* HgOsBr$_6$ (space group C2/c): r²SCAN+rVV10 average QTAIM charge of Hg 0.67 e, average QTAIM charge of Os 1.13 e, average QTAIM charge of Br -0.30 e